Simulation summary

Crystal  Symmetry  System  Theory  Remark  Magnetization M [μB/atom]
Al6CrTi  P4/mmm, No. 123  -  HSE06  -  0.31
trimanganese silicide  Fm-3m, No. 225  ε_biax = -0.5% in the (001) plane  PBEsol  doubtful  0.27
MnPtAu2  P4/mmm  -  r2SCAN  not the ground state  1.22
Ir6AgNi  P4/mmm, No. 123  keeping the PtAgIr6 lattice  optB88-vdW  -  0.33
WMn3O6  R-3, No. 148  uniaxial [11-20] strain of -0.5%  PBEsol  not the ground state  1.50
Sn3Cu7Co2  Imm2, No. 44  -  r2SCAN  -  0.20
CoC4N2H4Br2  Cmmm, No. 65  keeping the CoC4N2H4Cl2 lattice  SOGGA11  -  0.08
ZrCr4Co  P4/mmm  -  r²SCAN+rVV10  doubtful: the run may have ended in a false, metastable or unconverged electronic or spin state  0.18
CuFeSr2P2  P-6m2, No. 187  -  r2SCAN  not the ground state  0.52
C26H12Br4FeO2S12  C2/c, No. 15  ε_biax = -1% in the (001) plane  rVV10  -  0.09
CeK3Sb2S8  P21/c, No. 14  -  r2SCAN  -  0.07
AlCo2Mo  Fm-3m, No. 225  90° spin spiral  PBEsol  -  0.00